DFT results

Formula  Space group  Method  E − E(Pmma) [meV/atom]
MoCu  R3̄m, rhombohedral  RPA@r²SCAN  103.3